Simulation summary

crystal; system; theory; remark; reaction ZPE change, ΔZPE_rxn (separated products minus separated reactants) [eV]
fluorinated β-phase Ga₂O₃(010) with 11.6 F per square nanometre; ligand transfer F* + SiCl2(CH3)2 → Cl* + SiFCl(CH3)2, which hands Cl to a top Ga atom (originally bonded to 3 F and 2 O), in-plane supercell area: 1.37 nm2; r2SCAN+rVV10; "the ligand ends on another atom; the surface is metastable, as it has a lower form"; 0.01
(0001) facet of LaF₃; "ligand transfer F* + AlCl(CH3)2 → CH3* + AlFCl(CH3), which hands CH3 to a top La atom (originally bonded to 9 F; already with 1 CH3 in place of as many F), in-plane supercell area: 1.33 nm2"; r2SCAN+rVV10; the ligand ends on another atom; -0.01